Calculated properties

SiGe2S6 (space group C2) by PBE0 (remark: doubtful: it includes the strain energy of another functional's geometry) → mixing energy relative to SiS2 and GeS2 in the P3221 structure -1.774 meV per atom
Si2GeS6 (space group C2) by PBE0 (remark: doubtful: it includes the strain energy of another functional's geometry) → mixing energy relative to SiS2 and GeS2 in the P3221 structure -2.504 meV per atom